r²SCAN run on SrPdIn4 [Cmcm] finished: density of states at the Fermi level = 0.35 per eV per atom